First-principles data

DFT (r2SCAN) run on NiInCr4Se8 (nickel indium chromium selenide) (F-43m), at 600 K finished: frequency below which heat is carried in 100 nm grains (50%) = 54 cm-1, frequency below which heat is carried in 100 nm grains (90%) = 127 cm-1
DFT (r2SCAN) run on ZnSc2GeO6 (R3), at 600 K finished: frequency below which heat is carried in 100 nm grains (50%) = 76 cm-1, frequency below which heat is carried in 100 nm grains (90%) = 280 cm-1
DFT (r2SCAN) run on InGeO3 (P-31m), at 600 K finished: frequency below which heat is carried in 100 nm grains (50%) = 73 cm-1, frequency below which heat is carried in 100 nm grains (90%) = 182 cm-1
r2SCAN+U run on NaCr3O8 (C2/m), at 300 K finished: frequency below which heat is carried in 100 nm grains (50%) = 84 cm-1, frequency below which heat is carried in 100 nm grains (90%) = 316 cm-1
r2SCAN+rVV10 run on Ba4GeP4 (P-43n), at 300 K finished: frequency below which heat is carried in 100 nm grains (50%) = 33 cm-1, frequency below which heat is carried in 100 nm grains (90%) = 57 cm-1
DFT (r2SCAN) run on NaSr3BiO6 (sodium strontium bismuth oxide) (R-3c), at 600 K finished: frequency below which heat is carried in 100 nm grains (50%) = 60 cm-1, frequency below which heat is carried in 100 nm grains (90%) = 168 cm-1
r2SCAN+rVV10 run on PtSe4 (P21/c), at 300 K finished: frequency below which heat is carried in 100 nm grains (50%) = 46 cm-1, frequency below which heat is carried in 100 nm grains (90%) = 122 cm-1
DFT (r2SCAN) run on A-type Pr2O3 (P-3m1), at 300 K finished: frequency below which heat is carried in 100 nm grains (50%) = 90 cm-1, frequency below which heat is carried in 100 nm grains (90%) = 341 cm-1
r2SCAN+U run on bismuth nickel oxide (R3), at 600 K finished: frequency below which heat is carried in 100 nm grains (50%) = 53 cm-1, frequency below which heat is carried in 100 nm grains (90%) = 125 cm-1
DFT (r2SCAN) run on dicopper sulfate (C2/c), at 300 K finished: frequency below which heat is carried in 100 nm grains (50%) = 52 cm-1, frequency below which heat is carried in 100 nm grains (90%) = 270 cm-1
r2SCAN+U run on Fe(PO4)F (C2/c), at 600 K finished: frequency below which heat is carried in 100 nm grains (50%) = 75 cm-1, frequency below which heat is carried in 100 nm grains (90%) = 304 cm-1
r2SCAN+U run on Mg2MoO4 (magnesium molybdenum oxide) (P4122), at 600 K finished: frequency below which heat is carried in 100 nm grains (50%) = 89 cm-1, frequency below which heat is carried in 100 nm grains (90%) = 215 cm-1
DFT (r2SCAN) run on Mg2TaN3 (magnesium tantalum nitride) (Cmc21), at 300 K finished: frequency below which heat is carried in 100 nm grains (50%) = 104 cm-1, frequency below which heat is carried in 100 nm grains (90%) = 277 cm-1
DFT (r2SCAN) run on TbB3O6 (Pbcn), at 300 K finished: frequency below which heat is carried in 100 nm grains (50%) = 94 cm-1, frequency below which heat is carried in 100 nm grains (90%) = 618 cm-1
DFT (r2SCAN) run on CuGaAlO4 (copper gallium aluminum oxide) (P4122), at 300 K finished: frequency below which heat is carried in 100 nm grains (50%) = 97 cm-1, frequency below which heat is carried in 100 nm grains (90%) = 197 cm-1
r2SCAN+rVV10 run on La2YScSe6 (lanthanum yttrium scandium selenide) (P21/c), at 600 K finished: frequency below which heat is carried in 100 nm grains (50%) = 48 cm-1, frequency below which heat is carried in 100 nm grains (90%) = 173 cm-1